DFT results

According to HSE06, tetragonal ZnCoS2 in I-42d has a calculated energy band gap of 3.18 eV.
According to r2SCAN, orthorhombic CaMg3O4 in Cmmm has a formation enthalpy of -2.94 eV/atom.
At the r2SCAN level, tetragonal SrGa2O4 in I-4 shows a volumetric mass density of 4.60 g/cm^3, an energy relative to the most stable decomposition products of 68 meV/atom and a cohesive energy Ec of 5.08 eV/atom.
According to r²SCAN+rVV10, neutral V_Se in hexagonal LiSr4AsTe2Se in P6_3/mmc (under selenium-rich conditions) has an energy of formation of 5.24 eV.
At the r2SCAN level, the (131) surface of orthorhombic Re3CoB3 in Cmcm (spin polarisation off) shows a surface energy per unit area of 2.31 J m⁻².
At the r2SCAN level, tetragonal TiFePt2 in I4/mmm shows a max. atomic moment of 3.05 μ_B, a μ_0M_s of 0.54 T, an abs(P(EF)) of 19 % and an energy change from FM to the most stable non-FM ordering of 104 meV per magnetic atom.
According to r2SCAN, trigonal Li4Mg2SiTe2 in P-3m1 has a bulk modulus B of 36 GPa.
At the PBEsol level, cubic Ca3GaO in Pm-3m shows a formation enthalpy of -1.42 eV/atom.
At the r2SCAN level, the (0001) surface of trigonal Ca3Si2Te6 in P-31c shows a surface energy per unit area of 0.33 J m⁻².
At the r²SCAN+rVV10 level, monoclinic LiYS2 in C2/m shows an atomic volume of 20.2 Å³/atom.
At the r2SCAN level, a neutral Zr vacancy in LiScZr11O23 in P1 (Zr-rich) shows an energy of formation of 1.73 eV.
At the r2SCAN level, orthorhombic La31SnO32Se8S16 in Cmm2 shows a magnetization M of 0.00 μ_B/atom.
At the r2SCAN level, the (001) surface of Ta2W3Zn in P4/nmm shows a work function Φ of 4.36 eV.
At the r2SCAN level, NaTi2(AsO4)3 in R-3c shows a magnetization M of 0.00 μ_B/atom.
At the r²SCAN, from the Fermi surface level, tetragonal YRuSi in P4/nmm shows a mean free-carrier plasma frequency ωpl of 3.45 eV.
According to r²SCAN, for its lowest face, trigonal Cu3Sb in P-3 has an E_surf of 0.02 J m⁻² and a work function Φ of 4.39 eV.
According to HSE06, cubic HfOSe in P2_13 has a calculated Eg (direct) of 4.14 eV and a calculated band gap in the presence of spin-orbit coupling of 3.17 eV.
According to r2SCAN, the (100) surface of YWN3 in Pnma has a surface energy per unit area of 0.75 J m⁻².
According to r2SCAN, alpha-Pt2Si (face: (0 0 1), rich: Si) has a minimum surface energy among (001) terminations at the Si-rich end of the chemical potential range of 1.36 J m⁻² and a (001) work function (most stable termination, Si-rich limit) of 4.96 eV.
At the r²SCAN+rVV10 level, the (001) surface of tetragonal Ta4Nb4InSe3 in P4mm shows a surface energy per unit area of 0.47 J m⁻².
At the rev-vdW-DF2 level, Ta4Nb2RhSe2 in I4/mmm shows a volumetric mass density of 11.84 g/cm^3, an energy relative to the most stable decomposition products of 130 meV/atom and a DOS at EF of 0.60 per eV per atom.
At the r2SCAN level, monoclinic Y4HfNb2O12 in C2/m shows a magnetization M of 0.00 μ_B/atom.
According to r²SCAN+rVV10, interstitial H in KTe4 in P21/c has a binding energy of a single interstitial H atom of -0.89 eV, an effective volume of one added hydrogen atom of 8.9 Å3 and a change in total cell magnetisation on addition of one hydrogen atom of 0.00 μ_B.
At the r2SCAN level, the (111) surface of cubic MgNiPdIn in F-43m (spin polarisation off) shows a surface energy per unit area of 1.35 J m⁻².